Calculated properties

CH2OH adsorbed on Mo(110) precovered with 2.9 (CH3)3CN per nm², 1.75 nm² cell by optB88-vdW//rev-vdW-DF2 (remark: the same calculation in rev-vdW-DF2 missed its lab check on clean surfaces) → formation energy (against CH4(g), H2O(g) and H2(g)) 0.73 eV
W (space group Im-3m), ordered alloy with germanium at a site fraction x = 1/16 on the tungsten sublattice, W15Ge cell in Pm-3m, no net charge, uniaxial-stress tension in [100], other stress components zero by DFT (PBEsol) → true tensile stress (at 15% tensile strain) 23.4 GPa, true tensile stress (at 17.5% tensile strain) 21.3 GPa
Zn on Sn's site beside a vacancy of S in free-standing monolayer 1T-SnS2 by HSE06 hybrid DFT (remark: not checked against measurements) → binding energy (positive if they attract) (between neutral defects) 2.24 eV
amorphous In-Ga-Zn oxide (In:Ga:Zn = 1:2:1), O atom (bonded to 1 In, 1 Ga and 1 Zn at 1.84 to 2.15 Å), defect-free, quenched sample 6 by r2SCAN meta-GGA (remark: such values missed their lab check; a learned potential made the glass) → quadrupole coupling C_Q of ¹⁷O 4.71 MHz, field-gradient asymmetry η 0.53
alpha-quartz SiO2 (space group P3_221), vacancy–F complex (V_{O}–F_{O}), overall spin moment 1 μB when the defect charge is 0, 0 μB when it is -1, metastable arrangement when it is 0 by DD-r²SCAN (remark: it has rearranged away from the named sites; such values missed their lab check) → relaxation energy (charge 0, from the geometry of charge -1) 2.81 eV, relaxation energy (charge -1, from the geometry of charge 0) 3.54 eV
AlN(0001) with three OH and one H2O per four outermost Al atoms, one on each, C atom (in C2H3O2; bonded to 2 O and C) of reacted acetic acid (split into C2H3O2 (on Al) and H (on O)), surface concentration Γ = 1.00 nm⁻² by r²SCAN ΔSCF on r²SCAN+rVV10 geometries (remark: not checked against measurements; the slab has an unscreened polarization field; the surface is metastable, as it has a lower form; other products may be lower) → initial-state part of the C 1s shift (relative to C bonded to 2 O and C in gaseous AcOH) 0.46 eV
amorphous indium zinc oxide with an atomic In:Zn ratio of 5:1, 12 O atoms (those within 4 Å of the defect) at interstitial H (charge -1; as H on metal; nearest metals In at 1.9 Å, In at 2.0 Å, Zn at 2.7 Å, In at 3.2 Å and In at 3.4 Å) by r2SCAN meta-GGA (remark: not checked against measurements; a learned potential made the glass; usually not the lowest form at this charge; without the cell's charged background, about 0.2 eV higher per unit of positive charge) → mean initial-state O 1s binding-energy shift (relative to the same atoms without the defect) -0.07 eV
Ru substituting for Al at the coincidence interface of Al3Sc(111) with two sheets of graphene, one solute atom per 0.87 nm², matched at 3:16 surface cells, rotated by 30°, graphene strained by 1.8% and 1.8% by r²SCAN+rVV10 (remark: not checked against measurements; an idealized interface, with no sites tried inside the graphene; a lower, rearranged form isn't counted) → segregation energy from a substitutional site in bulk Al3Sc (negative if bound) (most stable site) 0.41 eV
CH3C(CH)O(a) → CH3CO(a) + CH(a) on the platinum (111) surface by harmonic transition-state theory on rev-vdW-DF2 (remark: this method missed its lab check on barriers) → log10 of the forward rate constant in s⁻¹ (200 °C) 4.8, log10 of the forward rate constant in s⁻¹ (300 °C) 6.2, log10 of the forward rate constant in s⁻¹ (400 °C) 7.1, log10 of the backward rate constant in s⁻¹ (300 °C, per site at unit coverages) 0.3
bare β-Ga2O3(010), band of the rock of CH3 bonded to N (the 2nd highest in wavenumber of 3 such; one mode per cell) at the reacting site after the step SiMe3(NMe2) → SiMe3* + NMe2*, 1.4 nm² cell by rev-vdW-DF2 (remark: such values missed their lab check in r2SCAN+rVV10; the product may have lower forms) → harmonic wavenumber 1153 cm-1
4H-SiC, Cl–Be complex (Cl_{C}–Be_{Si}), at the h site of C and the k site of Si, spin moment 1 μB in charge state 0 and 0 μB in charge state -1 by r²SCAN + one-dimensional multiphonon theory with HSE06 coupling (remark: depends on the cell's size; from an extrapolated curve; other routes probably dominate; such values missed their lab check badly, and real capture can be far faster) → direct multiphonon capture cross-section at 300 K (hole capture at charge -1) 4.1e-24 cm²
amorphous indium gallium oxide with an atomic In:Ga ratio of 1:1, O atom (bonded to 2 In and 1 Ga; 3.02 Å from the defect) at an O vacancy holding two H (charge +2; as one H on metal and a hydroxyl; the missing O was bonded to 2 In and 1 Ga; nearest metals Ga at 1.8 Å, In at 2.3 Å, In at 2.9 Å, In at 3.7 Å and Ga at 3.7 Å) by r2SCAN meta-GGA (remark: such values missed their lab check; a learned potential made the glass) → quadrupole coupling C_Q of ¹⁷O 4.46 MHz, field-gradient asymmetry η 0.34